Computed values

- Sc3C4 (P4/mnc), (100) surface, ending in C (out of ScC3) over 2 Sc, ScC2 (out of ScC3) and 2 C: r²SCAN surface energy γ 1.5 J m-2
- low quartz (silica), Ga–Zr complex (GaSi–ZrSi): PBE0 complex binding energy (Ga_Si^{×} + Zr_Si^{×} -> (Ga_Si-Zr_Si)^{×}, positive = bound) 0.14 eV, complex binding energy (Ga_Si′ + Zr_Si^{×} -> (Ga_Si-Zr_Si)′, positive = bound) -0.13 eV
- chalcopyrite BeGeAs2, missing As atom (VAs): r2SCAN with HSE06 band edges unpaired electron count at charge +1 0.00, unpaired electron count at charge 0 1, unpaired electron count at charge -1 0.00
- orthorhombic ordered MgSe0.75S0.25 (Pmn21, No. 31), Er on the Mg site (ErMg), 4b site (0.24, 0.67, 0.0): r2SCAN+rVV10 with HSE06 band edges (remark: further charges may be stable) number of unpaired non-4f electrons (q = +1) 0.00, number of unpaired non-4f electrons (q = 0) 1
- tetragonal GeS2 (germanium disulfide) (I-42d, No. 122), As on the Ge site (AsGe): r2SCAN with HSE06 band edges zero-phonon line for electron capture in charge state +1 1.88 eV, Franck–Condon relaxation energy on electron trapping by the +1 charge state 0.76 eV, average phonon energy for electron capture in charge state +1 40 meV, lower limit of the Huang-Rhys parameter for electron capture at q = +1 19.0, classical electron capture barrier for charge state +1 0.41 eV, vertical emission energy for radiative electron capture by the +1 state 1.12 eV
- BeZnGe2As4 (I-42m), Li on Zn's site, in the growth that favours it most: r2SCAN with HSE06 band edges formation energy (E_F = E_g/2) 0.75 eV
- rhombohedral ordered SrI0.5Br1.5 (R-3m, No. 166): r2SCAN+rVV10 monolayer thickness between outermost atomic centers 3.87 angstrom, monolayer strain on release from the crystal -1.4 %, basal spacing of the crystal 6.23 angstrom, closest atomic contact between neighboring layers 3.95 angstrom
- tetragonal VTi2O6 (P42/mnm, No. 136), (100) surface plane, terminated by 3 O over Ti2V, from the bulk band edges: r2SCAN+U ionisation energy 6.9 eV
- WSe0.233Te1.767 (P63/mmc, No. 194), chemically disordered alloy: HSE calculated band gap with SOC 1.09 eV, calculated direct band gap 1.42 eV, calculated band gap bowing parameter 0.20 eV
- rhombohedral Ir3Se8 (R-3, No. 148): r²SCAN D(E_F) with spin-orbit interaction 0.40 per eV per atom
- chalcopyrite zinc germanium arsenide, (110) surface plane, terminated by ZnGeAs2 over ZnGeAs2: r²SCAN surface LUMO depth below the bulk conduction band minimum 0.15 eV, mean in-plane tensile surface stress 0.7 N/m
- Ba5SrO6 (C2/m), Ba migration by the vacancy mechanism, charge: 2, path: the easiest: r2SCAN on a learned potential's paths barrier height for migration 1.32 eV
- rhombohedral Al7S10 (R32, No. 155): r²SCAN convex hull distance ΔE_hull 10 meV per atom, crystal binding energy relative to isolated atoms 4.43 eV atom⁻¹, density ρ 2.19 g/cm³
- bixbyite indium oxide, Zn–H complex (Zn_In–H_i): r²SCAN transition level ε(0/+) measured from the VBM 0.08 eV
- α-alumina (R-3c, No. 167), Ca–vacancy complex (CaAl–VAl): HSE (remark: Ca_Al–v_Al can rearrange into a lower defect) total magnetisation (charge state -2) 0 μ_B, total magnetisation (charge state -3) 1 μ_B
- monoclinic C7H9BrCuN (C2/c, No. 15), (111) surface plane, terminated by H (out of CH2) over half a layer of H, HBr (out of H2Br), half a layer of C2H2, H (out of H2Br), half a layer of H, CH, 2 H, CH (out of CH2), C, 2 C, CuC, 3 H, C, N and CuCH2Br, from the bulk band edges: r2SCAN+rVV10 ionisation energy 4.0 eV